## InMg$_5$Sn$_2$ [No. 71]
DFT-r2SCAN results
nearest neighbours (Mg–Sn): 2.90 Å
nearest neighbours (Mg–In): 3.25 Å

## AgBr$_5$Fr$_2$ [No. 107]
r2SCAN+rVV10 results
nearest neighbours (Ag–Br): 2.52 Å
nearest neighbours (Fr–Br): 3.74 Å

## S$_4$ScSiTl [No. 11]
DFT-r2SCAN results
nearest neighbours (Si–S): 2.10 Å
nearest neighbours (Sc–S): 2.56 Å
nearest neighbours (Tl–S): 3.07 Å

## Cu$_2$Li$_2$N$_2$Sr [No. 141]
DFT-r2SCAN results
nearest neighbours (Cu–N): 1.84 Å
nearest neighbours (Li–N): 2.06 Å
nearest neighbours (Sr–N): 2.67 Å